First-principles data

formula & space group & case & functional & remark & result \\
\hline
CdMnSSe & No. 160 & - & LDA & not the ground state & net magnetic moment μ 1.2 μB/atom \\
Ga2S2Te & No. 109 & at 1 GPa & PBEsol & - & wavenumber of the lowest-lying optical phonon at the Brillouin zone centre (negative if imaginary) 48.93 cm^-1 \\
V5B2Si T2 phase & - & +1.2% uniaxial deformation along [100] & optB88-vdW & - & average DOS within approximately ±0.4 eV of the Fermi level 0.506 states/eV per atom \\
ScSbSe2Te & No. 160 & - & PBE0 & - & theoretical electronic band gap 1.3 eV \\
NiClI & No. 160 & at 2 GPa & PBE+D3(BJ) & - & V/N 22 A^3/atom \\
zinc-blende GaSb & - & -1.6% uniaxial deformation along [001] & PBE+D3 & - & V/N 29 A^3/atom \\
Ga5As2Sb3 & R3m & +3% uniaxial strain along [0001] & r²SCAN+D3(BJ) & - & strain energy per atom 8.169 meV per atom; uniaxial stress (+ tensile, − compressive) 3.319 GPa \\
LiCaAlP2 & Pmmm & -2.25% biaxial strain in the (001) plane, other dimensions held & PBE & - & theoretical electronic band gap 0.0 eV \\